a-InZnO (In:Zn = 2:1), In atom (bonded to 6 O at 2.10 to 2.28 Å), defect-free, quenched sample 5
functional: DFT (r2SCAN)
remark: such values missed their lab check, which had only other elements; a learned potential made the glass
¹¹⁵In NMR quadrupolar coupling parameter C_Q: 156 MHz
η (EFG): 0.85

O-site N near the a-SiO2/a-InGaZnO4 interface, 1.3 Å into the amorphous SiO2 from interface 1
functional: DFT (r2SCAN)
remark: one site in one model; shallow levels aren't counted
stable defect charge at E_F − E_V = 0, with E_V that of a-InGaZnO4: 0.00 e
stable charge state at the CBM of amorphous InGaZnO4: -1 e

a-GaZnO (Ga:Zn = 1:2), O atom (bonded to 1 Ga and 2 Zn; 3.05 Å from the defect) at an O vacancy holding one H (charge -1; as H on metal; the missing O was bonded to 1 Ga and 2 Zn; nearest metals Zn at 1.4 Å, Ga at 1.6 Å, Zn at 2.3 Å, Zn at 3.2 Å and Zn at 3.3 Å)
functional: HSE06 on r²SCAN geometries
remark: such values missed their lab check; a learned potential made the glass; metals trap two of the electrons, and in HSE06 such forms are almost never as stable as charge +1
¹⁷O C_Q: 5.03 MHz

a-InGaO (In:Ga = 2:1), O atom (bonded to 2 In and 1 Ga; to 3 In and 1 Ga without the defect; 3.78 Å from the defect) at an O vacancy with one H 4.3 Å away (charge -1; as H on metal; the missing O was bonded to 2 In and 1 Ga; the metals nearest to the vacant site are In at 1.8 Å, In at 2.0 Å, In at 2.2 Å, In at 2.3 Å and In at 3.8 Å)
functional: HSE06 on r²SCAN geometries
remark: such values missed their lab check; a learned potential made the glass; it may ionize in a larger cell; metals trap two of the electrons, and in HSE06 such forms are almost never as stable as charge +1
¹⁷O C_Q: 4.59 MHz

amorphous In-Ga-Zn oxide (In:Ga:Zn = 5:1:3), In atom (bonded to 5 O; to 6 O without the defect; 2.64 Å from the defect) at an O vacancy (charge +2; the missing O was bonded to 3 In and 1 Zn; nearest metals Zn at 2.1 Å, In at 2.5 Å, In at 2.6 Å, In at 2.8 Å and Zn at 3.1 Å)
functional: DFT (r2SCAN)
remark: not checked against measurements; a learned potential made the glass; includes a lasting rearrangement of the glass; without the cell's charged background, about 0.2 eV higher per unit of positive charge; with the core hole its sign may differ
initial-state indium 1s core-electron binding energy minus its mean value in the film without defects: 0.15 eV
initial-state chemical shift of the In 1s XPS binding energy from the same atom's defect-free value: 0.11 eV

AlH3(a) → AlH2(a) + H(a) on the Al-terminated (100) face of NiAl
functional: harmonic transition-state theory on optB88-vdW//rev-vdW-DF2
remark: the same calculation in rev-vdW-DF2 missed its lab check on barriers
log10(k_f/s⁻¹) at 200 °C: 9.6
log10(k_f/s⁻¹) at 300 °C: 10.3
log10(k_f/s⁻¹) at 400 °C: 10.8
log10(k_rev/s⁻¹) at 300 °C, per site at unit coverages: 8.6
log10 of the reactive uptake coefficient per gas-surface collision at T = 300 °C: 0.0

transition state of the gas-phase protolysis Co(EtCp)2 + N2H4 → Co(NH2NH)(EtCp) + EtCpH, doublet path; EtCpH: 1-ethylcyclopentadiene
functional: ωB97X-D3(BJ)
incipient H–C bond distance: 1.21 Å
MBO(H···C) for the bond being formed: 0.67

amorphous InGaZnO4 of low density (5.53 g/cm³), O atom (neighbours Zn at 1.92 Å (which has 4 O), Zn at 1.96 Å (4 O), Zn at 2.01 Å (4 O), Ga at 2.08 Å (5 O)), defect-free, quenched sample 6, 1 eV broadening, energy scale calibrated to ZnO's measured peak
functional: r²SCAN with half a core hole
remark: such values missed their lab check; a learned potential made the glass
E_onset (O K-edge, σ = 0.25 Mb): 532.22 eV
E_centroid (O K-edge XAS, 528–548 eV): 539.21 eV
O K-edge XAS peak position (1st of 3 peaks): 535.0 eV
E_peak (O K-edge XAS, 2nd of 3 peaks): 538.9 eV
energy of the 3rd of 3 peaks in the O K-edge XAS spectrum: 542.9 eV

reactant complex of the gas-phase ligand exchange Ni(tmeda)Cl2 + Al(CH3)3 → Ni(tmeda)(CH3)Cl + Al(CH3)2Cl, triplet; tmeda: tetramethylethylenediamine
functional: ωB97X-D3(BJ) (ωB97X-V for some structures)
entropy relative to the separated reactants at 298 K and 1 bar: -174.7 J/(mol K)

RuO2 [P42/mnm], He trapped at a vacancy of O
functional: RPBE on rescaled r²SCAN geometries
remark: not checked against measurements; run without spin, though r2SCAN would give the crystal moments; it has a very soft mode at the vacancy, so its vibrations are rough
common logarithm of the vacancy content per matrix atom that puts half of the He in He–vacancy complexes at 100 °C: -19.0
common logarithm of the vacancy content per matrix atom that puts half of the He in He–vacancy complexes at 400 °C: -10.9
common logarithm of the vacancy content per matrix atom that puts half of the He in He–vacancy complexes at 800 °C: -7.2

MoF6 on Si-terminated tetragonal MoSi2(112) with 6.5 CH3 nm⁻² preadsorbed, 1.24 nm² cell
functional: rev-vdW-DF2
remark: the surface itself rearranges; the layer rearranges into a higher form than its reference, and a lower one may exist; the layer has a lower arrangement that the search missed; may include a further rebuilding of the surface
nearest surface Si distance from adsorbate F: 1.75 Å
maximum Mo-F bond length within the adsorbate: 2.17 Å

hexagonal lanthanum oxide, interstitial oxygen, net spin 0 μB at charge 0 and 1 μB at charge -1, in a metastable form at charge -1
functional: HSE06 + one-dimensional multiphonon theory
remark: one charge is never the lowest (negative U); from an extrapolated curve; such values missed their lab check badly, and real capture can be far faster
direct multiphonon electron capture cross-section at 300 K, charge state 0: 5.3e-16 cm²
direct multiphonon electron capture cross-section at 150 K, charge state 0: 8.1e-17 cm²
direct multiphonon electron capture cross-section at 450 K, charge state 0: 1.2e-15 cm²
direct multiphonon electron capture coefficient at 300 K for the defect in charge state 0: 6e-09 cm³/s
E_σ for electron capture near 300 K, initial charge state q = 0: 0.06 eV